According to r²SCAN+rVV10, MgZrZn2 [P4/mmm] has a K0 of 91 GPa.
According to RPBE, the (010) surface of Sc5GeSe5 [C2/m] has an adsorption energy of intact H2O (RPBE) of -0.52 eV.
According to DFT-r2SCAN, Cu1 In2 Li1 S4 [I-4] has a V/N of 21.9 Å³ per atom.
At the DFT-r2SCAN level, a (041) slab of Al5 Hf2 Zn1 [Pbam] shows a workfunction of 4.50 eV.